Rb2NaMnF6 (space group I4/mmm), (100) surface, 8.8 Å film by HISS => largest atomic spin magnetic moment 3.482 Bohr magnetons